Calculated properties

r²SCAN run on trigonal RuCu3Al6 (P3m1, #156), Cd incorporated on the Al sublattice (Cd_Al) (site 1 of 6), 1 in every 18 substituted finished: a = 4.127 angstrom, c-axis length = 10.19 angstrom, doped-site bond distance d_avg, averaged over the 11 nearest neighbours = 2.808 angstrom, volume change per atom = 1.379 %
WC run on monoclinic MgFe2O4 (P2/m, #10), Cd incorporated on the Fe sublattice (Cd_Fe), 1 in every 8 substituted (remark: doubtful: it includes the strain energy of another functional's geometry) finished: substitution energy E_sub = 1.95 eV
MS-B86bl run on tetragonal Ta5NbSi4 (P4/m, #83) finished: mean density of states in a window of roughly ±0.4 eV centred on EF = 0.529 states/eV per atom, mixing enthalpy with respect to P4/mbm Nb3Si2 and P4/mbm Ta3Si2 = 7.823 meV atom⁻¹
r²SCAN run on monoclinic In2Ga2SnO8 (C2/m, #12) finished: a = 11.66 angstrom, lattice constant b = 3.165 angstrom, c-axis length = 10.19 angstrom
HSEsol run on trigonal Ba2Ag (P31m, #157), neutral Ba vacancy (V_Ba) (4-fold site), 27-atom supercell finished: mean density of states in a window of roughly ±0.4 eV centred on EF = 0.913 states/eV per atom
r²SCAN run on Ti3Cu2In3 (P-62m) finished: a = 7.168 angstrom, c-axis length = 3.101 angstrom, theoretical density = 7.403 g cm⁻³, average nearest-neighbour interatomic distance = 2.704 angstrom, average distance from In to its 12 nearest neighbors = 2.968 angstrom
LDA run on ScAg3As2O8 (C2/m), N substituting for O (site 1 of 3), 1 in 16 (remark: doubtful: it includes the strain energy of another functional's geometry) finished: substitution energy E_sub = 4.23 eV
HSE06 run on (110) tetragonal RhCo4Al5 surface (P4/mmm, #123), t_film = 8.1 Å finished: E_vac − EF = 4.70 eV
r2SCAN+D3(BJ)-ATM run on trigonal Ga7AlTe3Se5 (P3m1, #156), Br incorporated on the Se sublattice (Br_Se) (site 2 of 5), 1 in every 15 substituted (remark: doubtful: it includes the strain energy of another functional's geometry) finished: substitution energy E_sub = 1.59 eV
optB88-vdW run on (010) orthorhombic Mg2Rh3Si surface (Cmmm, #65), t_film = 12.7 Å finished: computed VBM–CBM gap = 0.00 eV
BEEF-vdW run on orthorhombic SrCaIrPtSn4 (Amm2, #38) finished: mean density of states in a window of roughly ±0.4 eV centred on EF = 0.419 states/eV per atom
LDA run on MgMn2SnO6 (R3) finished: largest on-site spin moment = 4.433 μB
PET-OMat-S (machine-learned potential) run on hexagonal ZrMn6AlIn4Sn (P-6m2, #187) finished: V/N = 17.2 Å³/atom
GGA-PBEsol run on orthorhombic LiEuPSe4 (Ama2, #40), neutral Eu vacancy (V_Eu), 28-atom supercell finished: mean density of states in a window of roughly ±0.4 eV centred on EF = 1.119 states/eV per atom, spin polarization around the Fermi energy = 78.09 %, net spin magnetization integrated over the cell = 19.17 μB, largest on-site spin moment = 6.602 μB
HSE06 run on tetragonal Be2CdHgTe4 (I-4, #82), neutral Hg vacancy (V_Hg), 40-atom host supercell, chemical potentials taken from the elemental phases (remark: doubtful: it includes the strain energy of another functional's geometry) finished: E_form = 2.54 eV
r2SCAN+SOC run on hexagonal UReB3 (P6_3/mmc, #194), La incorporated on the U sublattice (La_U), 1 in every 6 substituted finished: mean density of states in a window of roughly ±0.4 eV centred on EF = 0.510 states/eV per atom
r²SCAN run on orthorhombic CrSbSe3 (Pnma, #62), Sn incorporated on the Sb sublattice (Sn_Sb), 1 in every 8 substituted finished: net spin magnetization integrated over the cell = 23 μB, largest on-site spin moment = 3.057 μB
PET-OMat-S (machine-learned potential) run on monoclinic Ca3Hf2TaN6 (C2/m, #12) finished: V/N = 12.8 Å³/atom
r2SCAN+SOC run on cubic TiCu2Al (Fm-3m, #225), Ge incorporated on the Al sublattice (Ge_Al), 1 in every 8 substituted finished: substitution energy E_sub = 0.92 eV
HISS run on (101) tetragonal Ni3CuAl2 surface (P4/mmm, #123), t_film = 8.2 Å finished: E_vac − EF = 4.19 eV
BLYP run on hexagonal Ni2Si3 (P6_3/mmc, #194), neutral Ni vacancy (V_Ni), 40-atom supercell finished: mean density of states in a window of roughly ±0.4 eV centred on EF = 0.285 states/eV per atom
r²SCAN run on cubic Cu4ZnCdO8 (F-43m, #216) finished: total magnetic moment per atom = 0.57 μB per atom
r²SCAN run on α-SnO, B incorporated on the Sn sublattice (B_Sn), 1 in every 16 substituted (remark: doubtful: it includes the strain energy of another functional's geometry) finished: substitution energy E_sub = -0.07 eV
rMS-RPBEl run on CdZn3Se2Te2 (P3m1), (11-20) surface, 4.2 Å film (remark: doubtful: it includes the strain energy of another functional's geometry) finished: surface energy = 0.06 J/m^2